Computed values

crystal; space group; system; method; result
ferroelectric orthorhombic HfO2; -; C interstitial defect (C_i); r2SCAN with HSE06 band edges; spectral width of the emission at T = 300 K (h⁺ capture, initial q = +1) 0.86 eV
Fe3Mn; No. 194; (10-11)-oriented surface, terminated by 2 Fe, with 2 Fe beneath and, on the other side, MnFe-terminated, with MnFe beneath; DFT (r2SCAN); "mean specific surface energy 2.19 J m⁻²; half the trace of the mean surface stress tensor (tensile positive) 0.4 N/m"